{"compound": "BNbO₄", "space_group": "I-4", "system": "at the lattice parameters of BVO₄", "method": "LDA+U", "minimum optical phonon frequency ω_min at the Γ point (imaginary modes negative) [cm-1]": 101.3}